crystal & functional & lattice relaxation energy for the first electron [eV] & optical depth of the first trapped electron [eV] & effective Hubbard U of the defect [eV] & binding energy [eV] \\
\hline
threefold-coordinated oxygen vacancy adjacent to Nb and Si in HfO2 at Δμ(O) = −3 eV & hybrid DFT (HSE06) & 0.992 & 3.68 & 0.851 & 0.620 \\